According to DFT-r2SCAN, the (001) surface of La2TcFeSi2 [P-4m2] has a work function of 2.34 eV.
At the r2SCAN+rVV10 level, the (10-10) surface of Sc5Te3 [P63/mcm] shows a work function of 3.53 eV.
According to r2SCAN+rVV10, the (113) surface of TaW2 [Fmmm] has a work function of 4.88 eV.
At the r2SCAN+rVV10 level, the (116) surface of ThPd5Ag2 [I4/mmm] shows a work function of 4.07 eV.
According to DFT-r2SCAN, the (221) surface of Mg2Ni2Ga [C2/c] (no spin) has a work function of 4.08 eV.
According to DFT-r2SCAN, the (221) surface of TiV6Ge [Pm-3] has a work function of 3.83 eV.
At the DFT-r2SCAN level, the (20-21) surface of Fe3AlSi2 [P6/mmm] shows a work function of 4.48 eV.
According to DFT-r2SCAN, the (411) surface of Fe5Al4 [I4/mmm] has a work function of 4.53 eV.
According to DFT-r2SCAN, the (310) surface of Zr5Ni4Al [P4/m] (no spin) has a work function of 3.85 eV.
At the DFT-r2SCAN level, the (105) surface of La3Cu4As4O2 [I4/mmm] shows a work function of 3.51 eV.
At the DFT-r2SCAN level, the (01-12) surface of V3Mo3Si2 [R32] shows a work function of 4.59 eV.
At the DFT-r2SCAN level, the (01-16) surface of Hf6C [P-3m1] shows a work function of 3.48 eV.
According to DFT-r2SCAN, the (11-3) surface of BiNiO3 [P21/c] has a work function of 5.59 eV.
At the DFT-r2SCAN level, the (10-12) surface of TbZrB4 [P6/mmm] shows a work function of 3.48 eV.
According to DFT-r2SCAN, the (1-12) surface of Zr6ZnO [P-1] has a work function of 3.59 eV.
According to DFT-r2SCAN, the (210) surface of SmPdGe [Pnma] has a work function of 3.74 eV.
At the DFT-r2SCAN level, the (112) surface of SrPd2Au4 [I4/mmm] shows a work function of 4.16 eV.
According to DFT-r2SCAN, the (110) surface of YWN2 [Pnma] has a work function of 3.43 eV.
At the DFT-r2SCAN level, the (110) surface of cubic antiperovskite Sr3PbO shows a work function of 1.82 eV.
At the DFT-r2SCAN level, the (101) surface of Ta2Ge [Pnma] shows a work function of 4.24 eV.
According to DFT-r2SCAN, the (131) surface of Sc5ZrN6 [C2/m] has a work function of 2.42 eV.
At the DFT-r2SCAN level, the (001) surface of NiMnFeS4 [Imma] shows a work function of 6.15 eV.
According to DFT-r2SCAN, the (103) surface of Y2AlGe2Si [Pnma] has a work function of 3.39 eV.
At the r2SCAN+rVV10 level, the (001) surface of Nb2CuSi2 [C2/m] shows a work function of 4.88 eV.
At the DFT-r2SCAN level, the (01-18) surface of Hf2ZrN2 [R-3m] shows a work function of 2.76 eV.
At the DFT-r2SCAN level, the (10-10) surface of Sc3CuAl3Si2 [P-62m] shows a work function of 3.31 eV.
At the DFT-r2SCAN level, the (211) surface of LaIn3 [Pm-3m] shows a work function of 3.58 eV.
At the DFT-r2SCAN level, the (11-20) surface of Nb5Ge3B [P63/mcm] shows a work function of 4.48 eV.
At the DFT-r2SCAN level, the (10-14) surface of Y2NiP2 [P63/mmc] (no spin) shows a work function of 3.58 eV.
According to r2SCAN+rVV10, the (111) surface of beta-MoB has a work function of 4.83 eV.
According to DFT-r2SCAN, the (101) surface of BaPd2Sb2 [P4/nmm] has a work function of 2.93 eV.
According to DFT-r2SCAN, the (11-20) surface of Hf5ZnSb3 [P63/mcm] has a work function of 3.76 eV.